Simulation summary

With HSE06, we obtain for Ba₄SbTe₂Cl [I4/mmm, #139] a theoretical band gap Eg of 1.22 eV.
Calculations on TiPtAu₂ [Cmcm, #63] with r2SCAN yield a DOS near EF (about ±0.2 eV) of 0.686 states/eV per atom.
With HSE06, we obtain for K6O2Te [P-31m] a lowest q = 0 optical phonon frequency ν_opt (minus sign if imaginary) of 25.02 1/cm.
With rVV10, we obtain for 1T-TiSe₂ (+3% [1-100]/[0001] shear strain) a DOS near EF (about ±0.2 eV) of 0.338 states/eV per atom, a Fermi-surface average of vF of 3.323 10⁵ m/s, a ΔE vs. the undeformed cell of 0.800 meV/atom and a tangential stress of 0.378 GPa.
With HSE06, we obtain for Ag2CuRu [I-4m2] (remark: doubtful: it includes the strain energy of another functional's geometry) an E_form of 0.47 eV/atom.
With PBEsol, we obtain for MgZn₄Se₂Te₃ [R3m, #160] ([1-100] axis strained uniaxially by -2%) a ΔE vs. the undeformed cell of 2.045 meV/atom and an axial stress under uniaxial loading (tensile positive) of -1.211 GPa.
With HSE06, we obtain for B3 MgSe a cell volume per atom of 26.3 Å3/atom.
With r²SCAN+SOC, we obtain for ordered Ba₀.₅Ca₀.₅Si₂ [I-4m2, #119] an E_form of -0.37 eV/atom.
With HSE12s, we obtain for W3In [Pm-3n] an incompressibility of 266 GPa.
Calculations on MgZrCuAg [F-43m, #216] (in the MgZrAuAg lattice) with PBEsol yield an electron-phonon interaction constant lambda of 0.315 and an electron mean free path at room temperature of 7.211 nm.
With LDA (VWN), we obtain for AtCl₃ [Cmc2₁, #36] a theoretical band gap Eg of 1.00 eV.
With LDA, we obtain for Ti5Re3 [P4/mmm] a cell volume per atom of 14.9 Å3/atom.
With WC, we obtain for Rb₂CdF₂I₂ [I4/mmm, #139] (remark: without LO-TO splitting) a highest Γ-point phonon frequency of 250 1/cm.
Calculations on KLi₂Sb [R3m, #160] with PBEsol (remark: doubtful) yield a hole effective mass (harmonic mean over directions) of 0.409 m0.
Calculations on ScCu5 [F-43m] with HSE06 yield a theoretical band gap Eg of 0.00 eV.
Calculations on AgHg₂InSe₂S₂ [Fmm2, #42] with LDA yield a highest phonon frequency at q = 0 for the cell used in the calculation of 297.4 1/cm and an alloy formation enthalpy from the I-42m parent compounds AgHg₂InS₄ and AgHg₂InSe₄ of 3.531 meV/atom.
With r2SCAN, we obtain for ZrPtSi2 [R-3m] an E_form of -0.74 eV/atom.
Calculations on Co₂AlSi₂ [P-3m1, #164] (+3% (0001) biaxial strain, out-of-plane dimension fixed) with r2SCAN yield a DOS near EF (about ±0.2 eV) of 0.328 states/eV per atom, a ΔE vs. the undeformed cell of 27.63 meV/atom and a mean biaxial stress (tension positive) of 11.31 GPa.
With PET-OMat-S (machine-learned potential), we obtain for Sc3RuAg2 [P4/mmm] a cell volume per atom of 19.0 Å3/atom.
With r2SCAN, we obtain for Mn4Zn3GaGe4 [Amm2] (remark: without LO-TO splitting) a highest Γ-point phonon frequency of 282 1/cm.
Calculations on C₂HgN₂S₂ [C2/m, #12] (pressure: 1 GPa) with rVV10 yield a theoretical band gap Eg of 1.97 eV.
With PBEsol, we obtain for AgCd2AlSe4 [I-42m] (remark: without LO-TO splitting) a highest Γ-point phonon frequency of 341 1/cm.
With r2SCAN, we obtain for post-perovskite CaSnO₃ ([100] axis strained uniaxially by +2%) (remark: without LO-TO splitting) a highest Γ-point phonon frequency of 692 1/cm.
Calculations on V₄ZnC₂S [P-6m2, #187] with SG4 yield a theoretical band gap Eg of 0.00 eV.